Simulation summary

rev-vdW-DF2//r2SCAN+rVV10 run on α-AlF3(01-12) at its fivefold site, reaction Al* + 3 F* + en(g) → Al vacancy + AlF3(en)(g) (en = ethylenediamine) at a top Al atom (originally bonded to 5 F), 1.92 nm² cell (remark: not checked against measurements) finished: overall reaction energy per removed atom = 2.81 eV
ωB97M-V//r2SCAN+rVV10 run on a-GaF3, reaction Ga* + 3 F* + 3 Hacac(g) → Ga vacancy + Ga(acac)3(g) + 3 HF(g) at a top Ga atom (originally bonded to 5 F), 1.39 nm² supercell (remark: r2SCAN+rVV10 missed its lab check on which materials etch; one site of one small amorphous model) finished: overall reaction energy per removed atom = 1.61 eV
rev-vdW-DF2//r2SCAN+rVV10 run on fluorinated α-Al2O3(0001) with 15.3 F/nm², reaction Al* + 3 F* + 2 HI(g) → Al vacancy + AlFI2(g) + 2 HF(g) at a top Al atom (originally bonded to 3 O and 3 F), 1.37 nm² supercell (remark: r2SCAN+rVV10 missed its lab check on which materials etch) finished: overall reaction energy per removed atom = 4.69 eV
HSE06-D3(BJ)//r2SCAN+rVV10 run on F-covered monoclinic HfO2(-111), 18.3 F atoms/nm², reaction Hf* + 4 F* + HCOOH(g) → Hf vacancy + HfF3(HCOO)(g) + HF(g) at a top Hf atom (originally bonded to already come out onto the surface, 6.3 Å from its site, and has 6 F), reconstructed surface, 1.31 nm² cell (remark: r2SCAN+rVV10 missed its lab check on which materials etch; the surface has many rebuilt forms, and lower ones may exist; the surface is metastable, as it has a lower form) finished: overall reaction energy per removed atom = 2.84 eV
r2SCAN+rVV10 run on LaF3(0001), reaction La* + 3 F* + 2 CH3OH(g) → La vacancy + LaF(OCH3)2(g) + 2 HF(g) at a top La atom (originally bonded to 9 F), 1.33 nm² cell (remark: this method missed its lab check on which materials etch) finished: overall reaction energy per removed atom = 7.61 eV
RPBE//r2SCAN+rVV10 run on bulk ZrF4 crystal (C2/c), etch reaction ZrF4(s) + TMEDA(g) → ZrF4(TMEDA)(g) (TMEDA = tetramethylethylenediamine) (remark: only r2SCAN+rVV10 has a lab check's verdict) finished: overall reaction energy per removed atom = -0.52 eV
ωB97M-V//r2SCAN+rVV10 run on a-HfF4, reaction Hf* + 4 F* + 3 Hhfac(g) → Hf vacancy + HfF(hfac)3(g) + 3 HF(g) at a top Hf atom (originally bonded to 6 F), 1.39 nm² supercell (remark: r2SCAN+rVV10 missed its lab check on which materials etch; one site of one small amorphous model) finished: overall reaction energy per removed atom = 2.29 eV
HSE06-D3(BJ)//r2SCAN+rVV10 run on bare bixbyite In2O3(111), reaction In* + 3 HCl(g) + N2H4(g) → In vacancy holding 3 H + InCl3(N2H4)(g) at a top In atom (originally bonded to 5 O), 1.78 nm² cell (remark: not checked against measurements; the last uptake includes an O atom's return to its site) finished: overall reaction energy per removed atom = -2.75 eV
HSE06-D3(BJ)//r2SCAN+rVV10 run on HfF4(100) + 1 HfF4 unit, reaction Hf* + 4 F* + 2 HCl(g) → HfF2Cl2(g) + 2 HF(g) at the added Hf atom (originally bonded to 6 F), 1.52 nm² supercell (remark: r2SCAN+rVV10 missed its lab check on which materials etch) finished: overall reaction energy per removed atom = 1.94 eV
rev-vdW-DF2//r2SCAN+rVV10 run on fluorinated wurtzite ZnO (10-10) surface with an F coverage of 11.9 nm⁻², reaction Zn* + 2 F* + HI(g) → Zn vacancy + ZnFI(g) + HF(g) at a top Zn atom (originally bonded to 4 F and 1 O), 1.34 nm² supercell (remark: r2SCAN+rVV10 missed its lab check on which materials etch; the surface is metastable, as it has a lower form) finished: overall reaction energy per removed atom = 1.34 eV
HSE06-D3(BJ)//r2SCAN+rVV10 run on NiCl2(10-14), reaction Ni* + 2 Cl* + PEt3(g) → Ni vacancy + NiCl2(PEt3)(g) at a top Ni atom (originally bonded to 5 Cl), 1.44 nm² cell (remark: not checked against measurements; a structure isn't fully relaxed; another spin state is close in energy) finished: overall reaction energy per removed atom = 1.77 eV
r2SCAN+rVV10 run on F-covered monoclinic HfO2(-111), 18.3 F atoms/nm², reaction Hf* + 4 F* + 3 Ga(NMe2)3(g) → Hf vacancy + HfF(NMe2)3(g) + 3 GaF(NMe2)2(g) at a top Hf atom (originally bonded to already come out onto the surface, 6.3 Å from its site, and has 6 F), reconstructed surface, 1.31 nm² cell (remark: this method missed its lab check on which materials etch; the surface has many rebuilt forms, and lower ones may exist; the surface is metastable, as it has a lower form) finished: overall reaction energy per removed atom = 4.09 eV
RPBE//r2SCAN+rVV10 run on YF3(010), reaction Y* + 3 F* + Hhfac(g) → Y vacancy + YF2(hfac)(g) + HF(g) at a top Y atom (originally bonded to 8 F), 1.66 nm² cell (remark: r2SCAN+rVV10 missed its lab check on which materials etch) finished: overall reaction energy per removed atom = 2.92 eV